CuAl$_{2}$ (copper dialuminide) in I4/mcm, No. 140, Al-rich by 0.2 at.% by RPBE + dilute-defect thermodynamics (remark: the same calculation in r2SCAN missed its lab check on diffusion in compounds; a lower path may exist) -> Arrhenius activation energy of D$_{c}$ for the Cu antisite-vacancy pair at 300 °C, including defect formation and migration 2.95 eV